Task: estimate the DFT-LDA result for Hf2ZrTiPd4Ge8 (I4mm).
Answer: average DOS within approximately ±0.4 eV of the Fermi level 0.562 states/eV per atom

Task: estimate the DFT-LDA result for the (10-11) surface of aluminum (Al) (R-3m) (slab thickness = 12.2 Å).
Answer: surface energy 0.9 J/m²
As measured, Al (Fm-3m) has a mean surface energy of 1.12 J/m².

Task: estimate the r2SCAN+SOC result for the HgCdS2(110) surface (I-42d) (slab thickness = 4.1 Å) (remark: doubtful: it includes the strain energy of another functional's geometry).
Answer: surface energy 0.3 J/m²

Task: estimate the r2SCAN+D3(BJ) result for the SnV5(100) surface (Cmmm) (slab thickness = 4.3 Å).
Answer: electron work function 4.7 eV

Q: What does r2SCAN+SOC give for the IrTiSc(010) surface (Pnma) (slab thickness = 8.6 Å)?
A: The average DOS within approximately ±0.2 eV of the Fermi level is 1.067 states/eV per atom.

Task: estimate the PBE0-1/3 result for arsenic substituting for carbon in AgNCO (P21/m) (sublattice concentration 1/8).
Answer: calculated ε(lowest unoccupied) − ε(highest occupied) 2.908 eV, M_tot per cell 1 Bohr magnetons and largest single-site spin moment (m_max) 0.439 Bohr magnetons

Q: What does HSE give for the (11-20) surface of β-SrCN2 (R-3m) (3.9 Å film)?
A: The mean nearest-neighbour distance is 1.530 Å, the distance between the top and bottom atomic planes of the slab is 1.993 Å and the min. internuclear distance is 1.222 Å.

Task: estimate the HSE result for the (10-10) surface of Fe6SiGe2 (P-62m) (5.6 Å film) (remark: doubtful: it includes the strain energy of another functional's geometry).
Answer: surface energy 1.3 J/m²

Q: What does PET-OMat-S (machine-learned potential) give for BiAuPtBaSb (P21/m)?
A: The VRH shear modulus G is 22.62 GPa, the Hill Young's modulus E_H is 60.83 GPa, the Hill-averaged Poisson ratio is 0.345, the longitudinal sound speed in the polycrystalline material is 3.009 km s⁻¹, the S-wave velocity of the polycrystalline material is 1.465 km s⁻¹ and the Θ_D (elastic) is 163.1 K.

Task: estimate the r2SCAN+D4 result for a neutral missing sulfur atom (site 2 of 2) in Zn7S4Se3 (R3) (28-atom host supercell).
Answer: calculated widest gap in the density of states around E_F 2.446 eV and calculated ε(lowest unoccupied) − ε(highest occupied) 2.446 eV

Task: estimate the HSE result for Se substituting for S in TiCu3S4 (P-43m) (1 in 16).
Answer: ΔE_sub 0.1 eV

Q: What does HSE give for Hf6Zn5CoN2 (Cm) (close pair) (remark: doubtful: the average over energy may be far from the value at the Fermi level itself, and can even change the other way)?
A: The average DOS within approximately ±0.4 eV of the Fermi level is 0.438 states/eV per atom.

Q: What does HSE12 give for the Hg2MgSSe2(010) surface (Cmc21) (slab thickness = 10.9 Å)?
A: The calculated minimum direct band gap is 2.091 eV.

Q: What does optPBE-vdW give for selenium substituting for sulfur in BiRhS2 (R-3m) (sublattice concentration 1/14)?
A: The ΔE_sub is 0.4 eV.

Task: estimate the GGA-PBEsol result for a neutral Ag vacancy in MgAgCl3 (R-3) (40-atom cell, from the pure elements).
Answer: formation enthalpy 0.6 eV

Task: estimate the MS1 result for a two-dimensional crystal of lead cyanamide (PbCN2) (Pnma) (1L).
Answer: electron affinity 2.1 eV

Task: estimate the GGA-PBEsol result for Sn8Nb3Ta (P422).
Answer: formation energy -0.1 eV atom⁻¹

Task: estimate the AM05 result for a neutral missing arsenic atom (site 3 of 4) in Al3Ga4P3As4 (R3m) (42-atom host supercell) (remark: doubtful: the moment doesn't fit the electron count, so bands are partly filled on this k-mesh).
Answer: calculated widest gap in the density of states around E_F 0.496 eV and calculated ε(lowest unoccupied) − ε(highest occupied) 0.000 eV

Q: What does HSE give for the (001) surface of TaPt2 (Pnma) (12.8 Å film) (remark: doubtful: it includes the strain energy of another functional's geometry)?
A: The surface energy is 2.2 J/m².

Q: What does DFT-LDA give for a neutral missing zinc atom (site 4 of 4) in Zn4S3Te (R3m) (32-atom host supercell)?
A: The largest single-site spin moment (m_max) is 0.000 Bohr magnetons.

Q: What does GGA-PBEsol give for a neutral missing sodium atom in Na2KCsTe2 (P4mm) (vs. pure elements, 24 atoms/cell)?
A: The formation enthalpy is 2.5 eV.

Task: estimate the GGA-PBEsol result for Ba3CaRu4O12 (Amm2) (remark: doubtful).
Answer: total magnetic moment per atom 0.3 Bohr magnetons per atom

Task: estimate the GGA-PBEsol result for tantalum substituting for niobium (site 3 of 5) in SnVNb14 (P4/mmm) (sublattice concentration 1/28).
Answer: ΔE_sub 0.0 eV

Task: estimate the DFT-LDA result for ZnIrLa (P-62m).
Answer: average DOS within approximately ±0.4 eV of the Fermi level 0.501 states/eV per atom